Simulation summary

formula & space group & case & method & remark & result \\
\hline
interstitial O near the interface of SiO2 on Si3N4 & - & 1.9 Å into the amorphous SiO2 from interface 1, bonded to 2 Si at charge +2, bonded to 2 Si at charge -2 & TASK & one site in one model; includes a wider rearrangement of the stack; the defect moves or rebonds away from this site; the same calculation in HSE06 missed its lab check & effective correlation energy U (charge -1) -1.92 eV \\
InGaZnO$_{4}$ in the amorphous phase & - & Zn atom (bonded to 5 O; 3.81 Å from the defect) at an O vacancy (charge +2; the missing O was bonded to 1 Ga and 2 Zn; nearest metals Zn at 2.0 Å, Zn at 2.0 Å, Ga at 2.6 Å, Ga at 2.9 Å and In at 3.7 Å) & DFT (r2SCAN) & not checked against measurements; a learned potential made the glass; includes a lasting rearrangement of the glass; without the cell's charged background, about 0.2 eV higher per unit of positive charge; with the core hole its sign may differ & initial-state Zn 1s binding-energy shift (relative to its element's mean in the defect-free film) 0.01 eV; initial-state Zn 1s binding-energy shift (relative to the same atom without the defect) 0.03 eV \\
H-passivated AlN(0001), except at the reaction site & - & reaction GaCH3(g) + NH2* → NH(GaH(CH3))* (insertion in a surface bond) at a surface Al atom, three-quarters of the surface atoms H-terminated, an adjacent Al among them, A = 1.00 nm² per cell & rev-vdW-DF2//r2SCAN+rVV10 & not checked against measurements; a higher saddle may lie on the way; the surface rearranged as it relaxed & transition-state energy (relative to the separated reactants) 0.20 eV; reverse barrier 2.03 eV \\
reaction MoCp2Cl2* → MoCpCl2* + (Cp)* on Mo(110) & - & - & r2SCAN+rVV10//rev-vdW-DF2 & this method puts whole depositions too far uphill & reaction energy (each species adsorbed separately) -3.16 eV \\
CH$_{3}$CH(CH$_{3}$)NCHCNC(CH$_{3}$)CH$_{3}$ adsorbed on the Si-terminated NiSi$_{2}$(111) surface & - & - & RPBE//rev-vdW-DF2 & the same calculation in rev-vdW-DF2 missed its lab check & formation energy (against CH4(g), NH3(g) and H2(g)) 10.19 eV \\
the gas-phase dissociative ionization e⁻ + C2F5COF → CF3CFCFO + F⁺ + 2 e⁻ & - & parent molecule: pentafluoropropionyl fluoride & ωB97M-V//ωB97X-D3(BJ) & - & thermochemical threshold energy at 0 K 22.02 eV \\
amorphous ternary oxide containing indium and zinc in a mole ratio of 1 to 3 & - & O atom (neighbours Zn at 1.84 Å (which has 3 O), Zn at 2.01 Å (4 O), Zn at 2.08 Å (4 O), Zn at 2.35 Å (5 O); 3.54 Å from the defect) at an O vacancy (charge +2; the missing O was bonded to 1 In and 3 Zn; nearest metals In at 2.1 Å, Zn at 2.3 Å, Zn at 2.7 Å, Zn at 3.1 Å and Zn at 3.2 Å) & LAK ΔSCF on r2SCAN geometries & not checked against measurements; a learned potential made the glass; without the cell's charged background, about 0.2 eV higher per unit of positive charge & core-level O 1s binding-energy shift (relative to its element's mean in the defect-free film) 0.10 eV \\
gas-phase ion-pair dissociation e⁻ + CCl$_{2}$BrI → CClBrI⁺ + Cl⁻ + e⁻ & - & - & B2GP-PLYP-D3(BJ)//ωB97X-D3(BJ) & not checked against measurements & thermochemical threshold energy at 0 K 6.96 eV \\
NiAl & Pm-3m & C in an interstitial position (C$_{\mathrm{i}}$), most favorable position, C surrounded by 2 Ni and 4 Al atoms, supplied by CH$_{4}$ decomposition with H$_{2}$ evolution & DFT (r2SCAN) & not checked against measurements & solution energy (without zero-point energy) 4.47 eV; solution energy (with zero-point energy) 3.92 eV \\
O$_{2}$_i molecule in a-In-Ga-Zn-O at an In:Ga:Zn atomic ratio of 1:3:2 & - & at a site beside a void where it rests at charge 0 as a triplet O2 molecule, with O bonded to In at 2.39 Å, and O bonded to Zn at 2.41 Å & DFT (r2SCAN) & a learned potential made the glass; not checked against measurements, and a related check on crystals missed; one site in one model & effective correlation energy U 0.18 eV \\
isolated neutral Se–Hg atom pair & - & interaction energy as a fraction of the bare internuclear repulsion, lowest state identified & scalar-relativistic r2SCAN & not checked against measurements & screening function (1.4 Å apart) 0.00129; screening function (1.5 Å apart) 0.000870; screening function (1.6 Å apart) 0.000574; screening function (1.8 Å apart) 0.000220; screening function (2 Å apart) 5.44e-05; screening function (2.2 Å apart) -9.68e-06 \\
wurtzite CdSe & P63mc & B on Se's site & r2SCAN+rVV10 with HSE06 band edges & spin-orbit coupling matters here, and is left out & transition level above valence band (+3/0) 0.80 eV; transition level below conduction band (+3/0) 0.79 eV; transition level above valence band (0/-1) 1.04 eV; transition level below conduction band (0/-1) 0.54 eV \\